Computed values

SrGeSe2 (P21/c), (210) surface by r2SCAN+rVV10 -> surface energy 0.5 J/m²
MgZnSn2As4 (I-4), (211) surface by r2SCAN meta-GGA -> surface energy 0.7 J/m²
Bi11MnF36 (C2), (001) surface by r2SCAN meta-GGA -> surface energy 0.3 J/m²
(10-14) ZrTiN2 surface (#166) by r2SCAN meta-GGA -> surface energy 1.5 J/m²
BaPdGe3 (I4mm), (105) surface by r2SCAN meta-GGA -> surface energy 0.9 J/m²
(001) Ti6VGa5 surface (#10) by r2SCAN meta-GGA -> surface energy 1.6 J/m²
(0001) Sb8Te3 surface (#166) by vdW-DF3-opt2 -> surface energy 0.2 J/m²
(211) bcc wolfram surface by r2SCAN meta-GGA -> surface energy 3.7 J/m²; vs measured: W (Im-3m): mean surface energy 2.8 J/m² (crystal-vapor)
(10-11) CaCd2Sb2 surface (#164) by r2SCAN+rVV10 -> surface energy 0.5 J/m²
(001) LaSc2Se4 surface (#63) by r2SCAN meta-GGA -> surface energy 0.7 J/m²
(114) Ge5Te4Se surface (#139) by r2SCAN+rVV10 (remark: perhaps lowered by a distortion) -> surface energy 0.4 J/m²
(100) TaGe surface (#198) by DFT (PBEsol) -> surface energy 2.1 J/m²
(11-1) Zn2Si2SbAs3 surface (#5) by r2SCAN meta-GGA -> surface energy 0.7 J/m²
(10-12) Ti2Sn surface (#194) by r2SCAN meta-GGA -> surface energy 1.6 J/m²
(100) Ti7MoN8 surface (#225) by DFT (PBEsol) -> surface energy 1.5 J/m²
(100) YBiFe6(BO3)8 surface (#3) by r2SCAN+U -> surface energy 0.8 J/m²
(100) ThFeIr2 surface (#123) by r2SCAN meta-GGA -> surface energy 1.3 J/m²
(100) magnesium antimonate surface (#136) by r2SCAN+rVV10 -> surface energy 1.7 J/m²
(100) lanthanum diselenide surface (#14) by r2SCAN+rVV10 -> surface energy 0.7 J/m²
Ag2MgSiS4 (Pc), (101) surface by r2SCAN+rVV10 -> surface energy 0.6 J/m²
(20-1) Ag2HgGeTe2S2 surface (#5) by r2SCAN meta-GGA -> surface energy 0.3 J/m²
(110) Ti2GaGe3 surface (#38) by r2SCAN meta-GGA -> surface energy 1.4 J/m²
(001) HgZn3Te4 surface (#121) by r2SCAN meta-GGA -> surface energy 0.3 J/m²
AlSiCN (P3m1), (10-10) surface by r2SCAN+rVV10 (remark: may be polar) -> surface energy 3.0 J/m²
(211) yttrium dodecaboride surface (#225) by r2SCAN meta-GGA -> surface energy 3.0 J/m²
(101) Sn7WO16 surface (#71) by DFT (PBEsol) -> surface energy 0.9 J/m²
TaNbSe3 (P21/m), (10-1) surface by r2SCAN meta-GGA -> surface energy 0.1 J/m²
(101) BaLa2ZnS5 surface (#140) by r2SCAN+rVV10 -> surface energy 0.9 J/m²
MgNi2O3(O2) (#63), (010) face by r2SCAN meta-GGA -> surface energy 0.4 J/m²
(0001) 27R-carborundum surface (#160) by r2SCAN+rVV10 (remark: may be polar) -> surface energy 4.5 J/m²; vs measured: SiC (hexagonal, P63mc): mean surface energy 3 J/m²
Mg3Au6In (P21/m), (10-2) surface by DFT (PBEsol) -> surface energy 0.8 J/m²
(111) Ag2CdSnSeS3 surface (#8) by r2SCAN+rVV10 -> surface energy 0.5 J/m²